Calculated properties

At the r²SCAN with HSE06 band edges level, the point defect As_O in trigonal YOF (remark: an unsure finite-size correction; the host's gap may be too narrow; this method missed its lab check) shows a (5+/3+) defect level above the top of the valence band of 2.56 eV and a (5+/3+) defect level below the bottom of the conduction band of 4.08 eV. At the HSE06 (partly with r²SCAN force constants) + T-matrix and Boltzmann transport level, the point defect Se_O in cassiterite (SnO2) (charge q = 0, with off-site relaxation of Se, n_def = 1×10²⁰ cm⁻³) (remark: the same calculation in r2SCAN missed its lab check) shows an average phonon-defect scattering rate at 1.5 THz due to the mass difference only of 0.24 ns⁻¹, an average phonon-defect scattering rate at 2 THz due to the mass difference only of 0.91 ns⁻¹, an average phonon-defect scattering rate at 3 THz due to the mass difference only of 17 ns⁻¹, an average phonon-defect scattering rate at 4 THz due to the mass difference only of 14 ns⁻¹, an average phonon-defect scattering rate at 6 THz due to the mass difference only of 25 ns⁻¹ and an average phonon-defect scattering rate at 8 THz due to the mass difference only of 25 ns⁻¹. According to HSE06, Zr on Al's site near the interface of amorphous ZrO2 on amorphous Al2O3 (1.0 Å into the amorphous Al2O3 from interface 1, at a site bonded to 5 O) (remark: one site in one model; a metastable level; the glass itself may hold the carrier; this method missed its lab check; includes rebonding) has a vertical transition level relative to the a-ZrO2 valence band maximum, q = 0 → +1 of 3.13 eV, a structural relaxation energy after vertical charging, q = 0 to q = +1 of 1.68 eV and a ΔQ between the relaxed geometries of charge states +1 and 0 of 6.6 amu^½ Å. According to LDA on r²SCAN+rVV10 geometries, a free-standing (001) film of 6 cation layers cut from antipolar orthorhombic (Pbca) Hf0.5Zr0.5O2 (indexed on a 10.0 × 5.2 × 5.1 Å cell, Hf and Zr in alternate planes, bare, doped with 1 La for Hf and 1 interstitial H per 53 Å² cell, dopants in the second cation layer) (remark: the same calculation in r2SCAN+rVV10 missed its lab check; includes a rearrangement of a face with the dopants in the middle) has a segregation energy E_seg relative to the centre of the film (negative if favourable) of -0.912 eV per La. According to r2SCAN, InP (F-43m) with Zr replacing 3.12% of the In atoms (6.1×10²⁰ cm⁻³) (neutral dopant array, unrelaxed cell (undoped r2SCAN+rVV10 lattice), site symmetry -42m, SOC off) (remark: not checked against measurements; another form is close in energy, and other methods may prefer it; dopant states pin the Fermi level, so the carrier count is an estimate) has a retained spectral weight (unfolded conduction band, at the level for 1 electron/dopant) of 84 %, a site-projected CB weight on Zr (at the filling level for 1 electron/dopant) of 8.4 % and a wavefunction weight of the undoped conduction band on the replaced atom, at the nominal Fermi level for one electron per impurity atom of 1.9 %. At the r2SCAN level, cleavage fracture on a (001) plane decorated with Se_Si substitutional defects in MoSi2 (molybdenum silicide) [I4/mmm, tetragonal] (C11b structure, 2.44 Se per nm² or 1 per 4 primitive cells of the plane, charge-neutral cell, cleaved between atomic planes 1.33 Å apart, Si-terminated on both sides) shows a cohesive stress at a rigid separation of 0.25 Å of 23.4 GPa, a cohesive stress at a rigid separation of 0.45 Å of 29.2 GPa, a cohesive stress at a rigid separation of 0.54 Å of 29.7 GPa, a cohesive stress at a rigid separation of 0.65 Å of 28.9 GPa, a cohesive stress at a rigid separation of 0.9 Å of 23.7 GPa and a cohesive stress at a rigid separation of 1.4 Å of 13.3 GPa. According to rev-vdW-DF2//r²SCAN+rVV10, the reaction Mg(Me2amd)2* → Mg vacancy + Mg(Me2amd)2(g) (Me2amd = N,N'-dimethylacetamidinate) at a top Mg atom (originally bonded to 5 F) on (110) MgF2 surface (1.58 nm² surface cell) (remark: not checked against measurements; a state may be metastable; crowded by its periodic images) has a desorption energy (E_des) of the etch product of 3.38 eV. According to r²SCAN with a full core hole, an O atom (of a hydroxyl; neighbours Zn at 1.98 Å (which has 4 O), In at 2.15 Å (5 O), In at 2.49 Å (6 O); H at 1.020 Å; 1.02 Å from the defect) at interstitial H (charge +1; as a hydroxyl; nearest metals Zn at 2.3 Å, Ga at 2.5 Å, In at 2.6 Å, Zn at 2.8 Å and In at 2.9 Å) in InGaZnO4 (amorphous, low density, 5.53 g/cm³) (convolved with a 1 eV broadening function, energies calibrated on the observed peak of ZnO) (remark: not checked against measurements; a learned potential made the glass) has an O K-edge absorption cross section at the 1st of 3 peaks of 0.79 Mb, an O K-edge absorption cross section at the 2nd of 3 peaks of 1.10 Mb and a peak absorption cross section σ_peak at the oxygen K edge (3rd peak out of 3) of 1.13 Mb. According to r²SCAN+rVV10, the band of the Ru-C stretch of C bonded to Ni, O and Ru (mixed with the motion of the slab's own bonds; skeletal bend at Ni bonded to three C and three Ru; 2 modes per cell) at the reacting site after the step Ni(CO)4 → Ni(CO)3* + CO* on pristine Ru(0001) (cell area 1.0 nm²) (remark: not checked against measurements; the product may have lower forms) has an IR band intensity per simulation cell (electric field along the surface normal) of 1.2 km/mol. At the LDA on r²SCAN+rVV10 geometries level, a free-standing (001) film of 2 cation layers cut from tetragonal (P42/nmc) Hf0.5Zr0.5O2 (indexed on a 3.6 × 3.6 × 5.2 Å cell, Hf and Zr in alternate planes, with 2 H2O taken up on each face per 26 Å² cell) (remark: not checked against measurements; it may have no barrier to the lower form; sensitive to the arrangement of H; only metastable) shows an unsigned vacuum potential jump ΔV_vac between opposite faces of 0.46 eV. At the optB88-vdW on rev-vdW-DF2 geometries level, an ordered monolayer of the alcohol C4H10O (R-OH → RO* + ½ H2, R = butyl) on clean gold (111) surface (4.58 molecules/nm², 1 per cell) (remark: not checked against measurements; without the herringbone reconstruction) shows a grafting energy per molecule from the vapour onto the ungrafted surface (favourable when negative) of 0.39 eV. At the DD-RSH-CAM level, the point defect Ti_Si in α-Si3N4 (substitutional on Wyckoff letter c (multiplicity 6), nitrogen coordination number 4, mean neighbour distance 1.74 Å) (remark: less sure for a partly filled d or f shell; a charge may not be stable; the carriers may be the host's own; this method missed its lab check) shows a (2-/3-) defect level above the top of the valence band of 7.07 eV, a (2-/3-) defect level below the bottom of the conduction band of 0.19 eV, a (3-/4-) defect level above the top of the valence band of 7.21 eV and a (3-/4-) defect level below the bottom of the conduction band of 0.05 eV.